We ran DFT (r2SCAN) on a Zn atom (bonded to 4 O; 3.17 Å from the defect) at interstitial H (charge +1; as a hydroxyl; nearest metals In at 2.6 Å, In at 2.7 Å, In at 2.8 Å, Ga at 2.8 Å and Zn at 2.9 Å) in a-InGaZnO$_{4}$ (cooling rate 270 K/ps) (remark: not checked against measurements; a learned potential made the glass; includes a lasting rearrangement of the glass; without the cell's charged background, about 0.2 eV higher per unit of positive charge; with the core hole its sign may differ) and found that its initial-state chemical shift of the Zn 1s binding energy from its mean in the defect-free film is 0.52 eV and its change in the atom's initial-state Zn 1s binding energy on introducing the defect is 0.23 eV.